DFT results

Formula; Symmetry; Case; Method; Remark; Result
N on O's site in amorphous InGaZnO4 (cooled at 3 K/ps); -; at an O site originally bonded to Ga at 1.82 Å, Zn at 1.91 Å, In at 2.07 Å; r²SCAN; "a learned potential made the glass; not checked against measurements, and a related check on crystals missed; the RPA puts such levels lower in energy; one site in one model; in a larger cell the conduction band may take its electrons"; (+/-) transition level below the conduction band 0.43 eV
oxygen vacancy in 4:2:3 amorphous In-Ga-Zn oxide (In:Ga:Zn cation ratio); -; 168-atom sample no. 5; DD-PBE0; "a learned potential made the glass; not checked against measurements"; long-range migration enthalpy E_m from the ground-state site, q = +2 1.61 eV
SiF₃ on hydroxylated α-Al₂O₃(0001) with 15.3 bridging OH per nm²; -; coverage 0.73 per nm², intact; RPBE-D3//r2SCAN+rVV10; not checked against measurements; E_slab+ads − E_slab − E_ads,free -0.76 eV
amorphous TiO₂ surface bearing 4.1 OH groups per nm²; -; "reaction BuPO3H2* → BuPO3H2 at a full inhibitor layer of butylphosphonic acid (bound by BuPO3H2 + OH* → PC4H10O3* + H2O; 3.4 per nm²), 1.46 nm² cell"; transition-state theory on optB88-vdW//r2SCAN+rVV10; "r2SCAN+rVV10 missed its lab check on layers' densities and losses; from a constrained structure, not a true saddle; one patch of a glass that a learned potential made; the loss may only thin the layer; with estimated vibrations"; "log10 of the net rate per site in s⁻¹ at 150 °C, ignoring competing reactions -13.1; log10 of the net rate per site in s⁻¹ at 250 °C, ignoring competing reactions -6.5; log10 of the net rate per site in s⁻¹ at 350 °C, ignoring competing reactions -2.1; log10 of the net rate per site in s⁻¹ at 450 °C, ignoring competing reactions 1.1"
isolated slab with 5 metal-atom layers built from bulk P21/c ZrO₂ in the (111) orientation; -; with 2 × (O replaced by NH) on each face per 49 Å² cell; r2SCAN+rVV10; not checked against measurements; "distance between cation planes 1 and 2, counting inward from the surface (average of top and bottom faces) 2.798 Å; distance between cation planes 2 and 3, counting inward from the surface (average of top and bottom faces) 2.841 Å"
iron atom replacing molybdenum in a free-standing 2H-MoSe₂ monolayer; -; -; r2SCAN+rVV10; "a lower bound, as the guest's own compounds aren't counted; not checked against measurements"; "formation energy of the neutral defect under Mo-rich conditions, with μ_Fe referenced to bcc Fe 2.93 eV; formation energy of the neutral defect under Se-rich conditions, with μ_Fe referenced to bcc Fe 0.89 eV"
C₂H₆* on Ni(111); -; -; detailed balance with unit sticking on rev-vdW-DF2; this method missed its lab check on binding energies; "desorption rate constant at 200 °C, log10(k/s⁻¹) 11.7; desorption rate constant at 300 °C, log10(k/s⁻¹) 12.0; desorption rate constant at 400 °C, log10(k/s⁻¹) 12.2"
amorphous Ta₂O₅ surface bearing 4.7 OH groups per nm²; -; "reaction [C4H9S]* + Hf(NMe2)4 → NMe2* + [C4H9S]Hf(NMe2)3 (Hf(NMe2)4 = tetrakis(dimethylamido)hafnium) at a full inhibitor layer of butanethiol (bound by BuSH + OH* → C4H9S* + H2O; 3.1 per nm²), less one molecule per cell,, 1.27 nm² cell"; optB88-vdW//r2SCAN+rVV10; "not checked against measurements; one patch of a glass that a learned potential made; the slab has a lower form"; "final-state energy with products adsorbed, relative to reactants at infinite separation -1.72 eV; ΔE_r for non-interacting reactants going to non-interacting products -0.21 eV"
cubic titanium carbide; -; pair made of boron on the carbon site and a carbon vacancy, in the lowest form on its migration path; RPBE; "a rival form or path lies close; not checked against measurements"; relaxation volume 3.2 Å3
the second transition state in the aqueous cleavage of the Al-F bond of [AlF(H2O)4-F]⁺ by F⁻; -; "3 further explicit waters, etchant at 1 mol/L, a path on which the metal first binds the new group; at this point: Al-F breaks"; ωB97M-V/SMD//B3LYP-D4; -; "Wiberg bond index (WBI) for the Al-F bond to the departing group 0.11; IAO net charge q(Al) of the central atom 1.56 e; IAO charge on the leaving F -0.65 e"
single Ta atom on freestanding 1T-PtS₂ monolayer with two S vacancies at nearest sites on opposite faces; -; where it lands; r2SCAN+rVV10; -; "net atomic charge of Ta from Bader analysis 1.44 e; Hirshfeld-partitioned spin magnetization on Ta 0.90 Bohr magnetons; M_tot 1 Bohr magnetons; d_min(Ta–Pt) 2.42 Å"
Se-site N in free-standing 1T-HfSe₂ single layer; -; -; rev-vdW-DF2; "depends on the cell's size; a lower bound, as the guest's own compounds aren't counted; not checked against measurements"; "E_f (q = 0, Hf-rich, μ_N from N₂ gas) -1.75 eV; E_f (q = 0, Se-rich, μ_N from N₂ gas) 0.17 eV"
H-passivated Si(100)-2×1 (one H on every dimer atom) after an uptake of 3.4 HCl/nm²; -; recoil ejection of SiCl3 from the surface, kick along the outward normal to the group SiCl3 as a whole, which has 1 Si-Si bond to the surface and whose Si lies 1.19 Å below the highest atom, 1.18 nm² cell at 0 K, one trajectory after a recoil of 4.373 eV; r2SCAN molecular dynamics; -; maximum substrate atom displacement at the moment of SiCl₃ escape 0.71 Å
the aqueous cleavage of the Si-O bond of Si(OSiH3)2F-OSiH3 (a cluster model of SiO2) by HF with HCl; -; 3 further explicit waters, etchant at 1 mol/L, its parts already together, associative path; ωB97M-V/SMD//B3LYP-D4; "this method missed its lab check; the change with temperature is unreliable"; "maximum Gibbs energy rise from the reactants or any minimum to a later transition state at 80 °C 71.6 kJ/mol; log10 k (Eyring, per bond, k in s⁻¹, 80 °C, 1 M preassociated etchant) 2.3"
gas-phase dissociation Rh(cod)⁻ → Rh⁻ + cod; -; cod: 1,5-cyclooctadiene; ωB97M-V//ωB97X-D3(BJ); "not checked against measurements; a ground state's spin is unsure; an atom's spin-orbit lowering may be too small"; ΔE_diss(0 K) 1.76 eV
pristine RuAl(110); -; Cl atom (bonded to Al and 2 Ru of the surface) of reacted SiCl2 (split into ClSi (on Al and Ru) and Cl (on Al and Ru)), coverage 1.00 per nm²; PBEsol ΔSCF on r2SCAN+rVV10 geometries; "its lab check passed, but had no case like this; other products may be lower"; Cl 2p3/2 XPS peak position on a Fermi-referenced binding-energy scale calibrated with one measured line 198.95 eV
CH₃CH(CH₃)NH₂ adsorbed on the Al/Ni termination of NiAl(110); -; -; detailed balance with unit sticking on optB88-vdW//rev-vdW-DF2; the same calculation in rev-vdW-DF2 missed its lab check on binding energies; "desorption rate constant at 200 °C, log10(k/s⁻¹) 5.0; desorption rate constant at 300 °C, log10(k/s⁻¹) 7.0; desorption rate constant at 400 °C, log10(k/s⁻¹) 8.4"
SiC; F-43m; slip by 1/6[11-2] on (111), in the glide set; HSE06 on r2SCAN geometries; "not checked against measurements; the cell has little or no gap"; "unstable stacking fault energy γ_usf with relaxation only normal to the slip plane 3145 mJ/m²; γ-surface energy at the full slip vector, atoms relaxed only perpendicular to the slip plane 6.3 mJ/m²"
PO on Si-terminated RhSi(011) in the MnP structure, indexed with b < a < c; -; -; RPBE//rev-vdW-DF2; the same calculation in rev-vdW-DF2 missed its lab check; energy of formation from H₂O(g), PH₃(g) and H₂(g) -0.83 eV
the gas-phase dissociative electron attachment e⁻ + MoO2HCl → MoO2H + Cl⁻; -; -; CCSD(T)//ωB97X-D3(BJ); "not checked against measurements; some of this molecule's thresholds have a large triples correction"; thermochemical threshold E_th(0 K) 0.99 eV
bare TiN(100); -; "tricarbonyl(cycloheptatriene)molybdenum adsorbed on a full inhibitor layer of butylphosphonic acid (bound by BuPO3H2 → PC4H10O3* + ½ H2; 5.6 per nm²), 1.78 nm² cell"; rev-vdW-DF2//r2SCAN+rVV10; not checked against measurements; non-dissociative adsorption energy (negative if bound) -0.38 eV
HCOOH adsorbed on amorphous Si3N4 with 4.3 NH2 and 4.3 NH per nm²; -; coverage 0.86 per nm², intact; rev-vdW-DF2//r2SCAN+rVV10; "not checked against measurements; one small patch, and a learned potential made the glass; the surface is metastable, as it has a lower form"; E_slab+ads − E_slab − E_ads,free -0.95 eV
HfO2; Pca21; Pd on Hf's site, with the pure elements as reservoirs; HSE; "a hybrid suits this metal reservoir poorly; not checked against measurements"; "energy of formation for net charge -2 with the electron chemical potential at the VBM 16.03 eV; energy of formation for net charge -3 with the electron chemical potential at the VBM 19.94 eV; energy of formation for net charge -4 with the electron chemical potential at the VBM 24.51 eV"
the reaction SiClI* → SiCl* + I* on Si-terminated TiSi(210) (axes b < c < a); -; -; rev-vdW-DF2; this method missed its lab check; barrier height from the adsorbed reactant to the transition state 0.12 eV
an extra In atom in amorphous Si4O5N2; -; charge +3, Fermi level at mid-gap, mean over cells' lowest sites; HSE06 on r2SCAN geometries; "not checked against measurements; a learned potential made the glass"; solution energy relative to a free In atom 3.34 eV
reaction cyclo[CH(SiH3)CHCHCHCH]* → cyclo[CH(SiH2)CHCHCHCH]* + H* on Si/Ti-terminated C54-TiSi2(131) (axes a < b < c); -; -; harmonic transition-state theory on r2SCAN+rVV10//rev-vdW-DF2; the same calculation in rev-vdW-DF2 missed its lab check on barriers; "log10 of the forward rate constant in s⁻¹ at 200 °C 12.9; log10 of the forward rate constant in s⁻¹ at 300 °C 13.0; log10 of the forward rate constant in s⁻¹ at 400 °C 13.0; log₁₀ of the surface reaction probability per collision from the gas phase at 300 °C 0.0"
tetragonal (P42/nmc) Hf0.5Zr0.5O2 with Cd on 3.12% of the cation sites and compensating vacancies on 1.56% of the O sites; -; stress-free, one quasi-random Zr16Hf15CdO63 cell; r²SCAN; not checked against measurements; "smallest of the three pseudocubic lattice parameters 5.085 Å; b_pc (a_pc ≤ b_pc ≤ c_pc) 5.086 Å; longest pseudocubic lattice constant 5.207 Å"
zinc oxide; -; nitrogen at an interstitial site, net spin 1 μB at charge +2 and 2 μB at charge +1, in a metastable form at charge +2; DD-r2SCAN + one-dimensional multiphonon theory with HSE06 coupling; "one charge is never the lowest (negative U); other routes probably dominate; such values missed their lab check badly, and real capture can be far faster"; hole-capture cross section of the +1 charge state at 300 K, direct multiphonon process 8e-24 cm²
H_O (one H on an O site) in amorphous In-Ga-Zn oxide with In:Ga:Zn = 3:2:1; -; mean over sites; HSE06 (relaxed in HSE06); "a learned potential made the glass; not checked against measurements"; "insertion energy per H into the vacancy from H₂ gas, empty charge state 0, filled charge state +1, E_F = CBM (negative means favourable) -0.43 eV; insertion energy per H into the vacancy from H₂ gas, empty charge state +2, filled charge state +1, E_F = CBM (negative means favourable) -0.29 eV"
gaseous AsOF3; -; name: trifluorooxoarsenic; ωB97M-V//ωB97X-D3(BJ); not checked against measurements; "IE_v 12.86 eV; ionization energy (adiabatic) 12.09 eV; EA_vert 0.50 eV; electron affinity (adiabatic) 2.16 eV; negative-ion vertical detachment energy 4.34 eV"
low quartz (silica); -; pair made of boron on the silicon site and copper at an interstitial site, charge -1, spin 1/2, about C2 symmetry, nucleus: B with 4 O at 1.43 to 1.51 Å, part of the defect, 2.65 Å from the atom with the most spin; DD-PBE0 on HSE06 geometries; this charge is never the stable one; "isotropic ¹¹B hyperfine coupling constant 0.29 MHz; ¹¹B anisotropic hyperfine constant b (A∥ = a + 2b) 0.29 MHz; ¹¹B quadrupolar coupling constant C_Q -0.90 MHz; Voronoi atomic spin population ρ 0.000 electrons"
SrTiO₃ (perovskite, 4 f.u.) with 1 Ga-for-Ti and 1 Ta-for-Ti substitutions; -; lowest arrangement found, stress-free, space group P4/m, pseudocubic axes a ≤ b ≤ c; DFT-LDA; "not checked against measurements; functionals disagree on whether it's polar; omits the quantum motion that keeps real SrTiO3 non-polar; includes local shifts around the defects"; ionic polarization P_ion (nominal charges) 0.0 μC cm⁻²